DFT results

Crystal  Method  Remark  r(Ru···H) of the scissile bond in the transition structure [Å]  net QTAIM charge on the adsorbate in the transition state [e]  ZPVE correction to the forward barrier height [eV]
elementary step RuH(PF<sub>3</sub>)<sub>3</sub>* → Ru(PF<sub>3</sub>)<sub>3</sub>* + H* at the Al/Ru-terminated (110) surface of RuAl  rev-vdW-DF2  the saddle has no imaginary mode on a rigid slab  2.03  -1.08  -0.04